DFT results

At the DFT (r2SCAN) level, monoclinic Ta2CrMo2Fe in C2/m (remark: doubtful) shows a formation energy referenced to the R-3m phases of Ta2Cr3Fe and Ta2Mo3Fe of 10.47 meV/atom.